Calculated properties

[r2SCAN meta-GGA] N_O in a-InGaZnO4 (cooling rate 3 K/ps), oxygen site, original nearest neighbors: Zn 1.97 Å, In 2.10 Å, In 2.27 Å, In 2.45 Å (remark: a learned potential made the glass; not checked against measurements, and a related check on crystals missed; a single hole may be bound too weakly; one site in one model): transition level ε(+1/0) measured down from the CBM = 0.75 eV, transition level ε(0/-1) measured down from the CBM = 0.33 eV, transition level ε(+1/0) measured from the VBM = 0.68 eV, transition level ε(0/-1) measured from the VBM = 1.10 eV